## PtV7 (space group Im-3m, No. 229)
DFT-PBEsol results
resistivity ρ at 300 K: 16.7 micro-ohm cm